Simulation summary

Within r2SCAN, GeSi7 (P-4m2) (+3% biaxial strain in the (001) plane) (remark: without LO-TO splitting) is found to have a maximum zone-center phonon frequency (no LO-TO splitting) of 489 cm-1.
VAl (P21/m) (on the lattice of NbAl) was studied in r2SCAN, where its calculated band-gap energy equals 0.00 eV.
Ba4Cu2AsP (P2/m) was studied in r2SCAN, where its ρ equals 4.321 g/cm^3, its mean distance to the closest neighbouring atom equals 3.279 Å, its a-axis lattice constant equals 8.147 Å, its unit-cell parameter b equals 4.756 Å, its c lattice constant equals 8.241 Å and its conventional unit-cell parameter β equals 109.7 °.
orthorhombic ordered Hg0.75Zn0.25Se0.25Te0.75 (Pmm2) was studied in PET-MAD-S 1.6+D3(BJ) (machine-learned potential), where its atomic volume equals 31.6 A^3/atom.
trigonal ordered WVS0.5Se3.5 (P3m1) was studied in TASK, where its near-Fermi-level density of states (DOS, window half-width ≈ 0.4 eV) equals 0.138 states/eV per atom, its electron spin polarization in an energy window around E_F equals 47.23 % and its maximum spin magnetic moment on a single atom equals 1.344 Bohr magnetons.
rhombohedral ZnAlAsS (R3m) was studied in PET-OMat-S (machine-learned potential), where its bulk elastic modulus equals 64 GPa.
Within HSE06, rhombohedral YAgSSe (R-3m) is found to have a calculated band-gap energy of 2.42 eV.
Within PBEsol, PtCoO2 delafossite (remark: doubtful: the k-mesh, or the interpolation on it, may be too coarse) is found to have an electron-phonon interaction constant lambda of 0.075.
Within r2SCAN, monoclinic Cd4Zn2Se3STe2 (C2) is found to have an electron effective mass of 0.10 m_e.
trigonal InAl2NAs2 (P3m1) (-0.5% (0001) biaxial strain) was studied in PET-OMat-S (machine-learned potential), where its E_strained − E_unstrained equals 0.565 meV/atom and its mean biaxial stress (tension positive) equals -0.858 GPa.
tetragonal Pb2LaNbO6 (I4/m) (constrained to the Ba2LaNbO6 lattice) was studied in r2SCAN+rVV10, where its calculated band-gap energy equals 1.96 eV.
Within r2SCAN, orthorhombic Ta7Mo (Cmmm) (-1.6% (010) biaxial strain) is found to have a calculated band-gap energy of 0.00 eV.
Within r2SCAN, MoCo (P4/mmm) (on the lattice of MoIr) is found to have a frequency of the lowest Γ-point optical mode (negative values denote imaginary frequencies) of 149.3 cm-1.
Within SevenNet-0 (machine-learned potential), orthorhombic LiGaSSe (I212121) (-3% (010) biaxial strain) is found to have an E_strained − E_unstrained of 6.992 meV/atom and a mean biaxial stress (tension positive) of -1.736 GPa.
BaO (P63mc) was studied in LDA, where its one-third of the trace of the high-frequency dielectric tensor equals 3.951, its mean long-wavelength refractive index equals 1.988 and its birefringence (n_e − n_o) equals 0.051. When BaO (Fm-3m) is measured, the electronic permittivity is 4 (square of refractive index). When BaO (rock-salt, Fm-3m) is measured, the refractive index is 1.98 (at 589 nm).
Within OFR2, IrRhZnAl (F-43m) (-2.4% biaxial strain in the (110) plane) is found to have a near-Fermi-level density of states (DOS, window half-width ≈ 0.2 eV) of 0.242 states/eV per atom, a Fermi-surface average of v_F of 9.248 10⁵ m/s, an E_strained − E_unstrained of 23.35 meV/atom and a mean biaxial stress (tension positive) of -11.85 GPa.
Within HSE12s, tetragonal MgNi2Al (P4/mmm) (uniaxial ε_[110] = +2.25%, ε_⊥ = 0) (remark: without LO-TO splitting) is found to have a maximum zone-center phonon frequency (no LO-TO splitting) of 314 cm-1.
rhombohedral In5PBi2Sb2 (R3m) (constrained to the Ga5PBi2Sb2 lattice) was studied in HSE06, where its near-Fermi-level density of states (DOS, window half-width ≈ 0.2 eV) equals 0.024 states/eV per atom.
cubic KCaCoH6 (F-43m) was studied in r2SCAN, where its ρ equals 2.452 g/cm^3, its mean distance to the closest neighbouring atom equals 1.777 Å, its a-axis lattice constant equals 7.310 Å and its mean distance between the potassium site and the 12 closest atoms equals 2.600 Å.
hexagonal hafnium monosulfide (HfS) (P63mc) was studied in HSE06 (remark: doubtful: it includes the strain energy of another functional's geometry), where its E_form equals -1.10 eV per atom.
Within rSCAN, tetragonal In2CO (P-4m2) is found to have a calculated band-gap energy of 0.00 eV.
BeHgGeTe4 (I-4) was studied in HSE06 (remark: without LO-TO splitting), where its maximum zone-center phonon frequency (no LO-TO splitting) equals 453 cm-1.
orthorhombic BaMg2O3 (Immm) (pressurized to 4 GPa) was studied in r2SCAN+D3(BJ), where its static dielectric constant κ equals 13.3.
monoclinic Y2CoSn3 (Cm) was studied in PBEsol+DMFT, where its calculated band-gap energy equals 0.00 eV.